Simulation summary

| Compound | Space group | Case | Method | ω_log (r2SCAN, with any SOC correction) [meV] | Intrinsic London penetration depth from r²SCAN, with any correction for spin-orbit coupling [nm] | Clean-limit coherence length (r2SCAN, with any SOC correction) [nm] | Superconducting gap variation across the Fermi surface (r2SCAN, SOC-corrected where applicable) [%] | Electron–phonon coupling constant times mean square phonon energy (r2SCAN, including any spin–orbit correction) [meV²] |
|---|---|---|---|---|---|---|---|---|
| Ga3S4 | P-3m1 | spin-orbit: if heavy | r2SCAN | 12.0 | 121 | 27 | 35 | 328 |